{"compound": "gas-phase reaction Ru(PF3)5 → Ru(PF3)4 + PF3", "method": "a collision-limit estimate on ωB97M(2)//PBE0-D3(BJ)", "remark": "not checked against measurements", "log10 of an upper bound on the high-pressure rate constant in s⁻¹ at 200 °C": -1.2, "log10 of an upper bound on the high-pressure rate constant in s⁻¹ at 300 °C": 2.5, "log10 of an upper bound on the high-pressure rate constant in s⁻¹ at 400 °C": 5.1}
{"compound": "gas-phase reaction Rh(CO)3(NO) → Rh(CO)2(NO) + CO", "method": "a collision-limit estimate on CCSD(T)//PBE0-D3(BJ)", "remark": "not checked against measurements; a large T1 diagnostic", "log10 of an upper bound on the high-pressure rate constant in s⁻¹ at 200 °C": 8.0, "log10 of an upper bound on the high-pressure rate constant in s⁻¹ at 300 °C": 9.8, "log10 of an upper bound on the high-pressure rate constant in s⁻¹ at 400 °C": 11.1}
{"compound": "the gas-phase reaction Sc(tBu)3 → Sc(tBu)2 + tBu", "method": "a collision-limit estimate on r²SCAN-D4//PBE0-D3(BJ)", "remark": "not checked against measurements", "log10 of an upper bound on the high-pressure rate constant in s⁻¹ at 200 °C": -5.2, "log10 of an upper bound on the high-pressure rate constant in s⁻¹ at 300 °C": -0.7, "log10 of an upper bound on the high-pressure rate constant in s⁻¹ at 400 °C": 2.4}
{"compound": "gas-phase reaction MoO2Cl2(PMe3) → MoO2Cl2 + PMe3", "method": "a collision-limit estimate on PBE0-D3(BJ)", "remark": "not checked against measurements", "log10 of an upper bound on the high-pressure rate constant in s⁻¹ at 200 °C": 6.7, "log10 of an upper bound on the high-pressure rate constant in s⁻¹ at 300 °C": 8.8, "log10 of an upper bound on the high-pressure rate constant in s⁻¹ at 400 °C": 10.2}
{"compound": "gas-phase reaction TaBr5 → TaBr4 + Br", "method": "a collision-limit estimate on ωB97M-V//PBE0-D3(BJ)", "remark": "not checked against measurements", "log10 of an upper bound on the high-pressure rate constant in s⁻¹ at 200 °C": -10.2, "log10 of an upper bound on the high-pressure rate constant in s⁻¹ at 300 °C": -5.5, "log10 of an upper bound on the high-pressure rate constant in s⁻¹ at 400 °C": -2.2}
{"compound": "the gas-phase reaction AlMe2(OEt) → AlMe2 + OEt", "method": "a collision-limit estimate on PBE0-D3(BJ)", "remark": "not checked against measurements", "log10 of an upper bound on the high-pressure rate constant in s⁻¹ at 200 °C": -31.5, "log10 of an upper bound on the high-pressure rate constant in s⁻¹ at 300 °C": -22.6, "log10 of an upper bound on the high-pressure rate constant in s⁻¹ at 400 °C": -16.4}
{"compound": "gas-phase reaction Ag(dmp) → Ag + dmp", "system": "dmp: 3-dimethylaminopropyl", "method": "a collision-limit estimate on PBE0-D3(BJ)", "remark": "not checked against measurements", "log10 of an upper bound on the high-pressure rate constant in s⁻¹ at 200 °C": -0.9, "log10 of an upper bound on the high-pressure rate constant in s⁻¹ at 300 °C": 2.3, "log10 of an upper bound on the high-pressure rate constant in s⁻¹ at 400 °C": 4.6}
{"compound": "gas-phase reaction TeMe(NEtMe) → TeMe + NEtMe", "method": "a collision-limit estimate on CCSD(T)//PBE0-D3(BJ)", "remark": "not checked against measurements; spin-orbit coupling is treated only roughly", "log10 of an upper bound on the high-pressure rate constant in s⁻¹ at 200 °C": -0.4, "log10 of an upper bound on the high-pressure rate constant in s⁻¹ at 300 °C": 2.9, "log10 of an upper bound on the high-pressure rate constant in s⁻¹ at 400 °C": 5.3}
{"compound": "the gas-phase reaction Hf(vinyl)(NMe2)3 → Hf(NMe2)3 + vinyl", "method": "a collision-limit estimate on ωB97M-V//PBE0-D3(BJ)", "remark": "not checked against measurements", "log10 of an upper bound on the high-pressure rate constant in s⁻¹ at 200 °C": -23.0, "log10 of an upper bound on the high-pressure rate constant in s⁻¹ at 300 °C": -15.7, "log10 of an upper bound on the high-pressure rate constant in s⁻¹ at 400 °C": -10.6}
{"compound": "gas-phase reaction GaBr3(py) → GaBr3 + pyridine", "system": "py: pyridine", "method": "a collision-limit estimate on ωB97M-V//PBE0-D3(BJ)", "remark": "not checked against measurements", "log10 of an upper bound on the high-pressure rate constant in s⁻¹ at 200 °C": 2.9, "log10 of an upper bound on the high-pressure rate constant in s⁻¹ at 300 °C": 5.5, "log10 of an upper bound on the high-pressure rate constant in s⁻¹ at 400 °C": 7.3}
{"compound": "gas-phase reaction MoCl5(AsH3) → MoCl5 + AsH3", "method": "a collision-limit estimate on ωB97M(2)//PBE0-D3(BJ)", "remark": "not checked against measurements", "log10 of an upper bound on the high-pressure rate constant in s⁻¹ at 200 °C": 10.8, "log10 of an upper bound on the high-pressure rate constant in s⁻¹ at 300 °C": 11.8, "log10 of an upper bound on the high-pressure rate constant in s⁻¹ at 400 °C": 12.5}
{"compound": "gas-phase reaction V(NtBu)(NH2)3 → V(NtBu)(NH2)2 + NH2", "method": "a collision-limit estimate on CCSD(T)//PBE0-D3(BJ)", "remark": "not checked against measurements", "log10 of an upper bound on the high-pressure rate constant in s⁻¹ at 200 °C": -16.3, "log10 of an upper bound on the high-pressure rate constant in s⁻¹ at 300 °C": -10.1, "log10 of an upper bound on the high-pressure rate constant in s⁻¹ at 400 °C": -5.8}
{"compound": "the gas-phase reaction Nb(OH)5 → Nb(OH)4 + OH", "method": "a collision-limit estimate on ωB97M(2)//PBE0-D3(BJ)", "remark": "not checked against measurements", "log10 of an upper bound on the high-pressure rate constant in s⁻¹ at 200 °C": -27.5, "log10 of an upper bound on the high-pressure rate constant in s⁻¹ at 300 °C": -19.5, "log10 of an upper bound on the high-pressure rate constant in s⁻¹ at 400 °C": -13.9}
{"compound": "gas-phase reaction SiH3(tBu) → SiH3 + tBu", "method": "a collision-limit estimate on ωB97M-V//PBE0-D3(BJ)", "remark": "not checked against measurements", "log10 of an upper bound on the high-pressure rate constant in s⁻¹ at 200 °C": -17.1, "log10 of an upper bound on the high-pressure rate constant in s⁻¹ at 300 °C": -10.8, "log10 of an upper bound on the high-pressure rate constant in s⁻¹ at 400 °C": -6.3}
{"compound": "gas-phase reaction AlMe2(iBu) → AlMe2 + iBu", "method": "a collision-limit estimate on r²SCAN-D4//PBE0-D3(BJ)", "remark": "not checked against measurements", "log10 of an upper bound on the high-pressure rate constant in s⁻¹ at 200 °C": -13.8, "log10 of an upper bound on the high-pressure rate constant in s⁻¹ at 300 °C": -7.9, "log10 of an upper bound on the high-pressure rate constant in s⁻¹ at 400 °C": -3.9}
{"compound": "the gas-phase reaction AlMe2Cl(NH3) → AlMe2Cl + NH3", "method": "a collision-limit estimate on CCSD(T)//PBE0-D3(BJ)", "remark": "not checked against measurements", "log10 of an upper bound on the high-pressure rate constant in s⁻¹ at 200 °C": 4.9, "log10 of an upper bound on the high-pressure rate constant in s⁻¹ at 300 °C": 7.0, "log10 of an upper bound on the high-pressure rate constant in s⁻¹ at 400 °C": 8.5}
{"compound": "the gas-phase reaction TeMe(NHtBu) → TeMe + NHtBu", "method": "a collision-limit estimate on ωB97M-V//PBE0-D3(BJ)", "remark": "not checked against measurements; spin-orbit coupling is treated only roughly", "log10 of an upper bound on the high-pressure rate constant in s⁻¹ at 200 °C": -2.7, "log10 of an upper bound on the high-pressure rate constant in s⁻¹ at 300 °C": 1.1, "log10 of an upper bound on the high-pressure rate constant in s⁻¹ at 400 °C": 3.7}
{"compound": "gas-phase reaction SiHBr3 → SiHBr2 + Br", "method": "a collision-limit estimate on PBE0-D3(BJ)", "remark": "not checked against measurements", "log10 of an upper bound on the high-pressure rate constant in s⁻¹ at 200 °C": -23.2, "log10 of an upper bound on the high-pressure rate constant in s⁻¹ at 300 °C": -16.1, "log10 of an upper bound on the high-pressure rate constant in s⁻¹ at 400 °C": -11.2}
{"compound": "gas-phase reaction SnH2(py) → SnH2 + pyridine", "system": "py: pyridine", "method": "a collision-limit estimate on r²SCAN-D4//PBE0-D3(BJ)", "remark": "not checked against measurements", "log10 of an upper bound on the high-pressure rate constant in s⁻¹ at 200 °C": 5.7, "log10 of an upper bound on the high-pressure rate constant in s⁻¹ at 300 °C": 7.6, "log10 of an upper bound on the high-pressure rate constant in s⁻¹ at 400 °C": 9.0}
{"compound": "gas-phase reaction IrCp(CO)(NCMe) → IrCp(NCMe) + CO", "system": "NCMe: acetonitrile", "method": "a collision-limit estimate on ωB97M(2)//PBE0-D3(BJ)", "remark": "not checked against measurements", "log10 of an upper bound on the high-pressure rate constant in s⁻¹ at 200 °C": -12.2, "log10 of an upper bound on the high-pressure rate constant in s⁻¹ at 300 °C": -6.8, "log10 of an upper bound on the high-pressure rate constant in s⁻¹ at 400 °C": -3.0}
{"compound": "gas-phase reaction AgCl(C2Me2) → AgCl + butyne", "system": "C2Me2: 2-butyne, butyne: 2-butyne", "method": "a collision-limit estimate on PBE0-D3(BJ)", "remark": "not checked against measurements", "log10 of an upper bound on the high-pressure rate constant in s⁻¹ at 200 °C": 4.1, "log10 of an upper bound on the high-pressure rate constant in s⁻¹ at 300 °C": 6.3, "log10 of an upper bound on the high-pressure rate constant in s⁻¹ at 400 °C": 7.9}
{"compound": "the gas-phase reaction Mo(NtBu)2Me2 → Mo(NtBu)2Me + Me", "method": "a collision-limit estimate on ωB97M(2)//PBE0-D3(BJ)", "remark": "not checked against measurements", "log10 of an upper bound on the high-pressure rate constant in s⁻¹ at 200 °C": -13.9, "log10 of an upper bound on the high-pressure rate constant in s⁻¹ at 300 °C": -8.3, "log10 of an upper bound on the high-pressure rate constant in s⁻¹ at 400 °C": -4.3}
{"compound": "gas-phase reaction [InBr3]2 → 2 InBr3", "method": "a collision-limit estimate on ωB97M-V//PBE0-D3(BJ)", "remark": "not checked against measurements", "log10 of an upper bound on the high-pressure rate constant in s⁻¹ at 200 °C": 6.3, "log10 of an upper bound on the high-pressure rate constant in s⁻¹ at 300 °C": 8.5, "log10 of an upper bound on the high-pressure rate constant in s⁻¹ at 400 °C": 10.0}
{"compound": "gas-phase reaction SiF3I → SiF3 + I", "method": "a collision-limit estimate on r²SCAN-D4//PBE0-D3(BJ)", "remark": "not checked against measurements", "log10 of an upper bound on the high-pressure rate constant in s⁻¹ at 200 °C": -18.1, "log10 of an upper bound on the high-pressure rate constant in s⁻¹ at 300 °C": -12.1, "log10 of an upper bound on the high-pressure rate constant in s⁻¹ at 400 °C": -7.8}
{"compound": "gas-phase reaction [WOF4]2 → 2 WOF4", "method": "a collision-limit estimate on PBE0-D3(BJ)", "remark": "not checked against measurements; at the collision or kT/h limit", "log10 of an upper bound on the high-pressure rate constant in s⁻¹ at 200 °C": 13.0, "log10 of an upper bound on the high-pressure rate constant in s⁻¹ at 300 °C": 13.1, "log10 of an upper bound on the high-pressure rate constant in s⁻¹ at 400 °C": 13.1}
{"compound": "gas-phase reaction BCl2(OtBu) → BCl2 + OtBu", "method": "a collision-limit estimate on CCSD(T)//PBE0-D3(BJ)", "remark": "not checked against measurements", "log10 of an upper bound on the high-pressure rate constant in s⁻¹ at 200 °C": -42.9, "log10 of an upper bound on the high-pressure rate constant in s⁻¹ at 300 °C": -31.9, "log10 of an upper bound on the high-pressure rate constant in s⁻¹ at 400 °C": -24.3}
{"compound": "the gas-phase reaction ZrCl3(iPr-amd) → ZrCl3 + iPr-amd", "system": "iPr-amd: N,N'-diisopropylacetamidinato", "method": "a collision-limit estimate on r²SCAN-D4//PBE0-D3(BJ)", "remark": "not checked against measurements", "log10 of an upper bound on the high-pressure rate constant in s⁻¹ at 200 °C": -28.5, "log10 of an upper bound on the high-pressure rate constant in s⁻¹ at 300 °C": -20.0, "log10 of an upper bound on the high-pressure rate constant in s⁻¹ at 400 °C": -14.1}
{"compound": "the gas-phase reaction Pd(guan)2 → Pd(guan) + guan", "system": "guan: N,N'-diisopropyl-2-dimethylamidoguanidinato", "method": "a collision-limit estimate on ωB97M(2)//PBE0-D3(BJ)", "remark": "not checked against measurements", "log10 of an upper bound on the high-pressure rate constant in s⁻¹ at 200 °C": -17.3, "log10 of an upper bound on the high-pressure rate constant in s⁻¹ at 300 °C": -10.4, "log10 of an upper bound on the high-pressure rate constant in s⁻¹ at 400 °C": -5.5}
{"compound": "the gas-phase reaction [Cu(NH2)]2 → 2 Cu(NH2)", "method": "a collision-limit estimate on ωB97M(2)//PBE0-D3(BJ)", "remark": "not checked against measurements", "log10 of an upper bound on the high-pressure rate constant in s⁻¹ at 200 °C": -10.1, "log10 of an upper bound on the high-pressure rate constant in s⁻¹ at 300 °C": -5.1, "log10 of an upper bound on the high-pressure rate constant in s⁻¹ at 400 °C": -1.7}
{"compound": "gas-phase reaction LaFCl2 → LaCl2 + F", "method": "a collision-limit estimate on r²SCAN-D4//PBE0-D3(BJ)", "remark": "not checked against measurements", "log10 of an upper bound on the high-pressure rate constant in s⁻¹ at 200 °C": -56.6, "log10 of an upper bound on the high-pressure rate constant in s⁻¹ at 300 °C": -43.9, "log10 of an upper bound on the high-pressure rate constant in s⁻¹ at 400 °C": -34.9}
{"compound": "gas-phase reaction SiCl2(NMe2)2 → SiCl2(NMe2) + NMe2", "method": "a collision-limit estimate on r²SCAN-D4//PBE0-D3(BJ)", "remark": "not checked against measurements", "log10 of an upper bound on the high-pressure rate constant in s⁻¹ at 200 °C": -20.3, "log10 of an upper bound on the high-pressure rate constant in s⁻¹ at 300 °C": -13.2, "log10 of an upper bound on the high-pressure rate constant in s⁻¹ at 400 °C": -8.2}
{"compound": "gas-phase reaction [MnBr2]2 → 2 MnBr2", "method": "a collision-limit estimate on r²SCAN-D4//PBE0-D3(BJ)", "remark": "not checked against measurements; a ground state's spin is unsure", "log10 of an upper bound on the high-pressure rate constant in s⁻¹ at 200 °C": 2.5, "log10 of an upper bound on the high-pressure rate constant in s⁻¹ at 300 °C": 5.3, "log10 of an upper bound on the high-pressure rate constant in s⁻¹ at 400 °C": 7.2}